First-principles data

crystal	theory	remark	result
Y₂O₃(110) grown on Si(110)	r2SCAN+rVV10	-	work of separation per unit area 2.04 J/m²; d_min (film–substrate) 1.71 Å; interface dipole potential step ΔV -3.42 eV
InAs(110) grown on BaZrO₃(110)	r2SCAN+rVV10	-	work of separation per unit area 1.15 J/m²; d_min (film–substrate) 2.18 Å; interface dipole potential step ΔV 1.24 eV
Cmc21 Ca3Ti2O7(100) on Pnma Ca2GeO4(010)	r2SCAN+rVV10	-	work of separation per unit area 1.03 J/m²; d_min (film–substrate) 2.11 Å; interface dipole potential step ΔV -0.03 eV
Sn(100) on NaF(110) (rock salt structure)	r2SCAN+rVV10	this method failed a lab check: a work of adhesion's change between two substrates	interface separation energy 0.35 J/m²; Wad (capped at 2γ_metal) 0.35 J/m²; contact angle (CA) 114 degrees